Simulation summary

1. monoclinic MoV8Nb (space group C2/m, monoclinic): MACE-MPA-0 (machine-learned potential) V/N 14 Å³/atom